DFT results

orthorhombic Ba5Cu2S6 (Pbam) | r²SCAN+rVV10 shifted to the HSE06 gap | calculated onset above band gap 0.40 eV | onset of direct absorption at 10 per μm 3.47 eV | direct absorption at 589 nm 0.16 per μm | efficiency of an ideal solar cell 0.5 μm thick by direct absorption 12.6 %
monoclinic CuFeI2Cl2 (C2) | r²SCAN+U+rVV10 shifted to the HSE06 gap | refractive index at long wavelengths 2.27 | electronic permittivity 5.18 | refractive index at 589 nm 3.11 | birefringence at long wavelengths 0.156 | birefringence at 589 nm 0.711 | onset of direct absorption at 1 per μm 1.90 eV